DFT (r2SCAN) gives a film, in (110) orientation, of Ga2PAs (about 10 Å thick) an electron affinity of 4.19 eV.

sX-LDA gives a (100)-oriented surface of tetragonal SrRbCl2Br (space group #127) (7.6 Å film) an electron affinity of 2.27 eV.

DFT (LDA) predicts that an atomically thin sheet of CdCl2-type NiO2 (3 layers) has an electron affinity of 7.20 eV.

hybrid DFT (HSE06) predicts that a (010)-oriented surface of monoclinic GaIn3PSb3 (space group #8) (8.8 Å film) has an electron affinity of 3.64 eV.

DFT-PBEsol predicts that a (100)-oriented surface of orthorhombic Hg2CdS3 (space group #44) (10.4 Å film) has an electron affinity of 4.84 eV.

DFT-PBEsol gives the (110) surface of BeCN2 (space group I-42d) (10.9 Å film) an electron affinity of 2.44 eV.

HISS gives a neutral I vacancy (site 2 of 4) in a sheet of ZrTiI4 (36-atom cell) an electron affinity of 3.54 eV.

r2SCAN+D3(BJ) gives a (110)-oriented surface of orthorhombic NbLaO4 (space group #36) (7.6 Å film) an electron affinity of 1.92 eV.

vdW-DF2 gives an atomically thin sheet of trigonal RhPCl2 (space group #156) (2 layers) (remark: doubtful) an electron affinity of 6.61 eV.

DFT (LDA) predicts that a (11-20)-oriented surface of trigonal Zn2Hg2S3Te (space group #156) (8.1 Å film) has an electron affinity of 4.42 eV.

DFT-PBEsol predicts that a film, in (100) orientation, of AgBS2 (about 13 Å thick (on the ordered crystal's own axes)) has an electron affinity of 4.28 eV.

PBEsol+D3 gives a (100)-oriented surface of tetragonal BaLi2As2 (space group #139) (13.5 Å film) an electron affinity of 2.63 eV.

optB86b-vdW predicts that a (100)-oriented surface of monoclinic WTi2CaO8 (space group #12) (3.5 Å film) has an electron affinity of 4.80 eV.

PBEsol+D3(BJ) gives a (110)-oriented surface of monoclinic CaLi2Br4 (space group #12) (16.2 Å film) an electron affinity of 2.48 eV.

DFT-PBEsol gives a (110)-oriented surface of orthorhombic BiCaO2I (space group #63) (5.2 Å film) an electron affinity of 2.02 eV.

DFT-PBEsol gives a (100)-oriented surface of tetragonal Zn3Se2Te (space group #119) (6.1 Å film) an electron affinity of 3.76 eV.